compound & symmetry & functional & calculated Eg [eV] \\
\hline
Sr4AlTaO8 & Cmmm & hybrid DFT (HSE06) & 5.0 \\
Li2GaMoF8 & Cmmm & hybrid DFT (HSE06) & 3.7 \\